{"compound": "cubic Pa3Sb4", "space_group": "I-43d", "method": "r²SCAN+rVV10", "on-site magnetic moment m_Pa [Bohr magnetons]": 0.85, "on-site magnetic moment m_Sb [Bohr magnetons]": -0.06}
{"compound": "La2OSe2", "space_group": "Pnma", "method": "r²SCAN+rVV10", "electron effective mass for density of states calculations [m0]": 0.69, "effective DOS Nc (T = 300 K) [cm^-3]": 1.4e+19, "gap to the next-higher conduction band [eV]": 0.00, "hole effective mass [m0]": 0.98, "valence band DOS mass [m0]": 1.1, "Nv at room temperature [cm^-3]": 2.8e+19}
{"compound": "VAuGa", "space_group": "C2/m", "method": "r2SCAN meta-GGA", "3d-projected local density of states at the Fermi level per eV per vanadium atom": 0.51, "5d-projected local density of states at the Fermi level per eV per gold atom": 0.072, "4s-projected local density of states at the Fermi level per eV per gallium atom": 0.043, "4p-projected local density of states at the Fermi level per eV per gallium atom": 0.23}
{"compound": "Ca2MgNi4As3", "space_group": "P-4m2", "method": "r2SCAN meta-GGA", "remark": "metallic, and in good metals electrons carry most of the heat", "B/G ratio": 2.39, "longitudinal sound velocity vL [km/s]": 5.26, "vt [km/s]": 2.73, "average sound speed v_avg [km/s]": 3.05, "Debye temperature [K]": 358, "minimum lattice thermal conductivity [W/mK]": 0.93}